Computed values

crystal  system  theory  remark  stable charge with the Fermi level at the VBM of GaN [e]  stable charge with the Fermi level at the CBM of GaN [e]
near-interface Ga dangling bond (three N neighbours) with an extra S, SiO₂ on polar-face GaN  0.7 Å deep in GaN, interface 1, Ga-face (0001) GaN/SiO₂  HSE  one site in one model; shallow levels aren't counted; a lower structure may be missing; the passivant also bonds to other atoms  1  -1